Simulation summary

When rhombohedral NbSiC2 (space group R3m) is calculated with SCAN, the density of states within about 0.2 eV of the Fermi energy is 0.431 states/eV per atom and the average electron speed at the Fermi level is 3.492 10⁵ m/s.

When Ba2BiTaO6 (space group C2/m) is calculated with r2SCAN+D3(BJ)-ATM, the heat of formation is -2.8 eV atom⁻¹.

When Ta3SbSe16I2 (space group F222) is calculated with GGA-PBEsol, the cell volume per atom is 27 Å3/atom.

When monoclinic Pt3PdSi4 (space group Pm) (-1% uniaxial strain along [100]) is calculated with SevenNet-0 (machine-learned potential), the energy relative to the unstrained structure is 0.414 meV atom⁻¹ and the tension-positive uniaxial stress is -0.890 GPa.